DFT results

HfO2 (Pbca), (210) surface by DFT (r2SCAN) → VBM depth below vacuum 7.15 eV
ScAlO3 (R3c) by hybrid DFT (HSE06) → magnetic moment per atom 0.00 μB per atom
Pb2MnHf2 (I4/mmm) by DFT (r2SCAN) → density ρ 11.53 g cm⁻³, E_hull (compound itself excluded from the hull) 157 meV atom⁻¹, atomization energy per atom 4.29 eV/atom, DOS at the Fermi level 0.66 per eV per atom
Ga2GeO5 (P6/m) by DFT (r2SCAN) → bulk modulus B 63 GPa
ordered Ti3Ge0.5Si0.5 (P-4), (110) facet by DFT (r2SCAN) → surface energy σ 1.83 J m⁻²
ZnRb6As2Te (R-3m) by r2SCAN+rVV10 → formation energy from the elements -0.74 eV/atom
TiCrNaO4 (Pnma) by DFT (r2SCAN) → calculated lowest direct bandgap 1.59 eV
CdAg2SiTe3Se (Cm), V_Se^{0} center, under selenium-rich conditions by r2SCAN+rVV10 → formation energy 2.10 eV
MnCdTeO6 (P312), (0001) facet by the study of adsorption in HSE06+D4 (starting from r2SCAN's structures) → H2O adsorption energy (HSE06+D4) -1.12 eV, NH3 adsorption energy (HSE06+D4) -1.36 eV, H2O adsorption energy minus NH3 adsorption energy using HSE06 with Grimme's D4 dispersion correction 0.25 eV
LiMgAl4V6O16 (R3m), neutral O vacancy, O-rich by DFT (r2SCAN) → formation energy 5.76 eV
Bi4Pb3Pd3 (I-43d) by r2SCAN+rVV10 → average volume per atom 25.5 Å3/atom
BeLa2Li4SiO8 (P-42m), (101) facet by DFT (r2SCAN) (remark: may be polar) → surface energy σ 1.79 J m⁻²
Ca8Ga12O27 (R3m), (10-14) facet by DFT (r2SCAN) → surface energy σ 1.19 J m⁻²
Ti11NiO24 (Pmmm) by r2SCAN+U → formation energy from the elements -3.05 eV/atom
AlLiGe2P4 (I-4), (121) facet by DFT (r2SCAN) (remark: may be polar) → surface energy σ 0.88 J m⁻²
BeB2 (Cmcm) by DFT (r2SCAN) → formation energy from the elements -0.11 eV/atom [measured: BeB2 (phase not stated): formation enthalpy = -15.5 kcal/mol, or -0.224 eV/atom (298 K)]
Ba4P2S (I-42d) by DFT (r2SCAN) → bulk modulus B 34 GPa
TaS2 (P-6c2) by r2SCAN+rVV10 (remark: the magnetic order is undecided) → magnetic moment per atom 0.00 μB per atom
Ga14ZnGeN16 (Pmm2) by r2SCANh → calculated electronic band gap Eg with SOC included 2.56 eV, density ρ 6.15 g cm⁻³, E_hull (compound itself excluded from the hull) 21 meV atom⁻¹
AuCu5CsP2 (P4/mmm), compare: mixture by PBEsol against the same mixture relaxed again → PBEsol energy relative to the mixture of competing phases 25 meV atom⁻¹
Re10Zr3N20 (Pnnm) by DFT (r2SCAN) → magnetic moment per atom 0.00 μB per atom
BeCN2 (P63cm) by DFT (r2SCAN) → density ρ 2.52 g cm⁻³, E_hull (compound itself excluded from the hull) -87 meV atom⁻¹, atomization energy per atom 5.85 eV/atom
Sr2CoNbO6 (Fm-3m) by DFT (r2SCAN) → average volume per atom 11.7 Å3/atom
Hg3PdMo4Nb4 (C2/m) by DFT (r2SCAN) → average volume per atom 17.6 Å3/atom
GeSbS3 (R-3), V_Sb^{0} center, under antimony-rich conditions by r2SCAN+rVV10 → formation energy 1.74 eV
Pb8Li6NaCl24 (P-1), (010) facet by DFT (r2SCAN) (remark: perhaps lowered by a distortion) → surface energy σ 0.19 J m⁻²
Al2LiNaTe4 (I-4) by an optimally tuned hybrid (PBE-based, with a spin-orbit correction) → calculated Eg^dir − Eg (optimally tuned hybrid) 0.00 eV
ilmenite SnCdO3 (R-3) by hybrid DFT (HSE06) → average volume per atom 13.0 Å3/atom
Ga3MnHf5 (P63/mcm) by DFT (r2SCAN) → density ρ 11.63 g cm⁻³, E_hull (compound itself excluded from the hull) 130 meV atom⁻¹, atomization energy per atom 5.18 eV/atom, DOS at the Fermi level 0.60 per eV per atom
Cu2NiLa2 (C2/m) by DFT (r2SCAN) → rigidity modulus 17 GPa, Young's modulus (Y) 47 GPa
MgB2C2 (R-3c) by hybrid DFT (HSE06) → calculated energy band gap 1.27 eV
CrB-type YSi by DFT (r2SCAN) → bulk modulus B 93 GPa